| crystal | space group | case | functional | remark | energy of substitution [eV] |
|---|---|---|---|---|---|
| VTa2O6 | P42/mnm | Sn_{V}, 1-in-4 replacement | MS1 | not the ground state; doubtful: it includes the strain energy of another functional's geometry | 4.04 |